Computed values

Compound & Space group & Case & Functional & Remark & Result \\
\hline
Cu₂ZnAlSe₄ & I4̄2m, #121 & Cd atom occupying an Al lattice site, on 1 of 4 sublattice sites & HSE06 hybrid DFT & - & average DOS within approximately ±0.4 eV of the Fermi level 0.420 states/eV per atom \\
NiAu₇ & Fm3̄m, #225 & - & r²SCAN-L & doubtful & average DOS within approximately ±0.4 eV of the Fermi level 0.490 states/eV per atom \\
CaTi2O4 & Cmcm & Sb substituting for Ti, 1 in 12 & r2SCAN meta-GGA & - & average DOS within approximately ±0.4 eV of the Fermi level 0.383 states/eV per atom \\
La₂MnAu₃Ge₄ & P4̄m2, #115 & neutral Au-on-Ge antisite (site 2 of 3), 30 atoms per supercell & DFT (PBEsol) & - & average DOS within approximately ±0.4 eV of the Fermi level 0.461 states/eV per atom; near-E_F spin polarization -13.76 %; net spin magnetization integrated over the cell 11.45 μ_B; maximum site-projected spin moment 3.530 μ_B \\
La2Ru3Co & R-3m & neutral O interstitial, 24-atom cell & WC & - & average DOS within approximately ±0.4 eV of the Fermi level 1.221 states/eV per atom; near-E_F spin polarization -12.77 %; net spin magnetization integrated over the cell 1.602 μ_B; maximum site-projected spin moment 0.636 μ_B \\
HfPd₄In₃ & I4/mmm, #139 & neutral Pd-on-Hf antisite, 32 atoms per supercell & DFT-LDA & - & average DOS within approximately ±0.4 eV of the Fermi level 0.367 states/eV per atom \\
In₆ReO₁₂ & R3̄, #148 & - & DFT (PBEsol) & - & average DOS within approximately ±0.4 eV of the Fermi level 0.248 states/eV per atom; near-E_F spin polarization 46.63 %; maximum site-projected spin moment 0.462 μ_B \\
Pt2Ni12Ge7 & P-6 & - & r²SCAN+SOC & - & average DOS within approximately ±0.4 eV of the Fermi level 0.443 states/eV per atom \\